Computed values

formula  space group  case  theory  remark  result
Ca2Ni12P7  P-6  Te substituting for P (9-fold site), 1 in 14  r²SCAN  -  a-axis length 9.065 angstrom; lattice parameter c 3.686 angstrom; ⟨d_NN⟩ (dopant site, 9-fold coordination) 2.642 angstrom; volumetric strain based on volume per atom 2.567 %
FePt2(001)  I4/mmm  22.6 Å thick film  PBEsol  -  net magnetization 1.21 μB per atom
Ba2Mg4InGa3  P-4m2  point defect Cd_Mg (site 2 of 3), 1 in every 16 substituted  MGGAC  -  electronic density of states near the Fermi level (within about 0.4 eV) 0.571 states/eV per atom
TiPtAu  I4mm  -  LDA  -  electronic density of states near the Fermi level (within about 0.2 eV) 0.486 states/eV per atom; average Fermi velocity 3.918 10⁵ m/s
ZrWMoN2  Cc  -  TM  -  electronic density of states near the Fermi level (within about 0.2 eV) 0.420 states/eV per atom
GeSi5  C2  point defect V_Si (q = 0) (site 5 of 6), Ge-rich case, periodic cell with 48 atoms  SevenNet-0 (machine-learned potential)  -  energy of formation 2.24 eV
Sc3Ru2In3  P31m  -  vdW-DF3-opt2  -  electronic density of states near the Fermi level (within about 0.4 eV) 0.730 states/eV per atom
Mg2SeTe  R3m  point defect S_Se, 1 in every 16 substituted  HSE06  -  computed max. energy gap near E_F 2.586 eV; computed highest occupied to lowest unoccupied eigenvalue gap 2.586 eV
Cu2ZnSnS4  I-4  point defect Se_Cu (site 1 of 2), 1 in every 8 substituted  r²SCAN  doubtful: the moment doesn't fit the electron count, so bands are partly filled on this k-mesh  net spin magnetisation per cell 0.865 μ_B; largest atomic spin magnetic moment 0.228 μ_B
WMo4S10  Cm  two-dimensional structure, 1L  HSE12  -  ionisation energy 6.47 eV
GeS  R3m  point defect P_S, 1 in every 16 substituted  LDA  -  substitution energy E_sub 0.95 eV
HfPt4In  P21/m  point defect Co_Pt (next to 3 Hf, 1 In and 8 Pt), 1 in every 16 substituted  PET-OMat-S (machine-learned potential)  -  substitution energy E_sub 1.03 eV